Simulation summary

1. h-BN (space group P63/mmc), C on B's site next to Mg on B's site, at the measured lattice, charge -1, spin 1/2, about C1 symmetry: PBEsol on HSE06 geometries (remark: this charge is never the stable one) total net spin on boron atoms 0.51 electrons, total net spin on carbon atoms 0.34 electrons, total net spin on magnesium atoms 0.02 electrons, total net spin on nitrogen atoms 0.14 electrons
2. quartz (O$_2$Si) (space group P3$_2$21, trigonal), pair made of a B substitutional on Si and a Na interstitial, -1 charge state, S = 1/2, symmetry close to C1: DD-PBE0 on HSE06 geometries (remark: this charge is never the stable one) total net spin on boron atoms 0.00 electrons, total net spin on sodium atoms 0.00 electrons, total net spin on oxygen atoms 0.45 electrons, total net spin on silicon atoms 0.55 electrons